Calculated properties

At the r2SCAN+U level, CoVO4 (space group C2) shows a formation energy of -1.74 eV/atom.

According to DFT (r2SCAN), YAuCd (space group #189) has a net magnetic moment of 0.00 μB/atom.

At the DFT-PBE level, SmMgZn4 (space group #216) shows a formation energy of -0.23 eV/atom.

According to DFT (r2SCAN), RbCu2F6 (space group #141) has a formation energy of -2.11 eV/atom.

At the r2SCAN+U level, CoVO3(PO4) (space group #4) (element: Li) shows a mean binding energy of Li in the voids of 5.48 eV, a mean voltage on filling with Li of 5.48 V, a swelling on filling with Li of 8.4 %, a Li atoms taken up per formula unit of 1 and an energy above rivals once filled with Li of 29 meV per atom.

According to r2SCAN+rVV10, BiCuPd2O6 (space group #65) has a bulk modulus of 188 GPa.

According to r2SCAN+rVV10, Mg2Al2SbN5 (space group #33) has a volume of 12.0 Å³/atom.

According to DFT (r2SCAN), NaCoN (space group #14) has a calculated band gap of 0.31 eV.

According to HSE06+D3, Cr2TaO6 (space group P21) has a net magnetic moment of 0.00 μB/atom.

According to DFT-PBE, Pd4AuIn6 (space group #123) has a shear modulus of 22.1 GPa and a Young's modulus of 61 GPa.

According to DFT-PBE, SrAgBi (space group #186) has a net magnetic moment of 0.00 μB/atom.

According to r2SCANh, HfONH (space group #62) has a calculated band gap of 4.21 eV.

According to r2SCAN+rVV10, PbBi2O4 (space group #139) has a net magnetic moment of 0.00 μB/atom.

According to DFT (r2SCAN), LaAlSi (space group P-6m2) has a volume of 23.1 Å³/atom.

At the DFT (r2SCAN) level, Cr2UO6 (space group #162) shows a density of 7.29 g/cm³, an energy above competing phases of -24 meV/atom and a cohesive energy of 6.09 eV/atom. Experimentally, Cr2UO6 (phase not stated) has a density of 7.31 g/cm³ (calculated from X-ray cell, powder X-ray diffraction).

At the hybrid DFT (HSE06) level, CuBr (space group P-43n) shows a calculated least direct gap of 1.90 eV. Experimentally, CuBr (F-43m) has a band gap of 2.94 eV (298 K).

At the r2SCAN+rVV10 level, SrBiO2Br (space group #63) shows a density of 6.56 g/cm³ and a cohesive energy of 4.52 eV/atom.

According to DFT (r2SCAN), K2MnN2H2 (space group #72) has a density of 2.68 g/cm³, an energy above competing phases of 104 meV/atom and a cohesive energy of 3.04 eV/atom.

According to PBEsol+DMFT at 600 K, BaLaCrO4 (space group #107) (double counting: following, kelvin: 600) has a magnetic ions' share of the states at the poorer edge of the gap by DMFT, taken as 0 if there is no gap or a wide band sets it of 76 %.

At the DFT-PBE level, PbI2 (space group Cmce) shows a formation energy of -0.67 eV/atom. Measurements on PbI2 (CdI2 type, P-3m1) find a formation enthalpy of -175 kJ/mol.

According to DFT (r2SCAN), CuTa2S4 (space group R3m) has a volume of 18.0 Å³/atom.

According to DFT (r2SCAN), V4ReAs4 (space group #87) has a density of 8.18 g/cm³, an energy above competing phases of 47 meV/atom, a cohesive energy of 4.73 eV/atom and a states at Fermi level of 0.58 per eV per atom.

According to a learned potential, which relaxed it where DFT didn't, BaPdCl6 (space group #148) has a volume, as a learned potential alone relaxes it of 23.78 Å³ per atom, a formation energy, as a learned potential alone relaxes it of -1.394 eV per atom and an energy above rivals, as a learned potential alone relaxes it of 32 meV per atom.

According to DFT (r2SCAN), Mn2Rh5CuSb2 (space group #160) has a volume of 14.9 Å³/atom.

According to r2SCAN+D4, LiBr (lithium bromide) (space group #166) has a density of 2.84 g/cm³. In experiments on LiBr (Fm-3m), the density is 3464 kg/m³ (298 K).

At the DFT (r2SCAN) level, GdPtP (space group #187) shows a largest atomic moment of 7.09 μB, a magnetisation of 1.45 T, a size of the spin polarisation at Fermi level of 16 % and a lead of parallel spins over the best other order of 22 meV per magnetic atom.

According to DFT (r2SCAN), Cs2Nb3Tc3S6 (space group #6) has a volume of 24.6 Å³/atom.

At the r2SCAN+rVV10 level, NaAg2EuTe4 (space group #107) shows a formation energy of -0.77 eV/atom.

At the DFT (r2SCAN) level, BaCaTc2O6 (space group #26) shows a net magnetic moment of 0.00 μB/atom.

At the DFT (r2SCAN) level, YBeC (space group #187) shows a volume of 12.4 Å³/atom.

At the DFT (r2SCAN) level, AgSnF6 (space group #2) shows a formation energy of -2.17 eV/atom.

At the DFT-PBE level, Tl2SnS3 (space group #63) shows a density of 5.83 g/cm³, an energy above competing phases of 8 meV/atom and a cohesive energy of 3.13 eV/atom. When Tl2SnS3 (monoclinic, C2/m) is measured, the density is 6.3 g/cm³ (calculated from lattice parameters, X-ray density).